Ce_Hf in a-Al25Hf12.5O62.5 (site-mean value, Fermi energy at the valence band edge, chemical potentials from face-centered cubic cerium and hexagonal close-packed hafnium) was studied in r2SCAN meta-GGA (remark: the same calculation in HSE06 failed its lab check; a learned potential made the glass), where its defect formation energy E_f in the +1 charge state equals 0.84 eV, its defect formation energy E_f in the 0 charge state equals 0.78 eV and its defect formation energy E_f in the -1 charge state equals 3.50 eV.